PET-OMAD-S (machine-learned potential) predicts that Sn$_5$Bi$_3$ in R3m, #160 has a ΔH$_f$ of 0.0 eV/atom.